## TeSe (C2)
HSE06@PBE results
calculated lowest direct band-gap energy E_dir: 0.515 eV
experiment: Se0.5Te0.5 (alloy, P3121): optical gap = 0.75 eV (approximate, nominal composition, optical absorption)